Calculated properties

Crystal & System & Method & Remark & Result \\
\hline
thermal ALD of Ir on Ir(100) from Ir(CH2CHCHCH2)Cp, then NH3 & doses: 10 Pa for 2 s then 100 Pa for 10 s, with 5 s purges & a mean-field microkinetic model on r2SCAN+rVV10//rev-vdW-DF2 (worse than guessing on published processes) & this model missed its lab check; the model has no sink for the precursor's carbon, so any that stays limits growth; no growth of Ir, with solid C favoured; that may be false, as this functional puts deposition too far uphill & net Ir gain per ALD cycle at a substrate temperature of 100 °C 0.00 atoms/nm²; net Ir gain per ALD cycle at a substrate temperature of 200 °C 0.00 atoms/nm²; net Ir gain per ALD cycle at a substrate temperature of 300 °C 0.00 atoms/nm² \\
thermal ALD of IrSi on Si-terminated IrSi(011) (axes b < a < c) from Ir(EtCp)(cod), then SiH3Cl & doses: 10 Pa for 2 s then 100 Pa for 10 s, with 5 s purges, cod: 1,5-cyclooctadiene & a mean-field microkinetic model on rev-vdW-DF2 (worse than guessing on published processes) & this model missed its lab check; growth from the precursor alone may be false; the model has no sink for the precursor's carbon, so any that stays limits growth; some by-products' volatility is assumed; no growth of IrSi; that may be false, as this functional puts deposition too far uphill & net Ir gain per ALD cycle at a substrate temperature of 100 °C 0.00 atoms/nm²; net Si gain per ALD cycle at a substrate temperature of 100 °C 0.00 atoms/nm² \\